When InSe/MoS2 bilayer is calculated with r²SCAN+rVV10 with HSE06 band edges, the CBM of InSe relative to MoS2 is 0.111 eV.
When marcasite-type CuSe2 (010) deposited on cubic YN (100) is calculated with r²SCAN+rVV10, the minimum distance across the interface d_min is 2.92 Å and the interfacial dipole energy is 1.40 eV.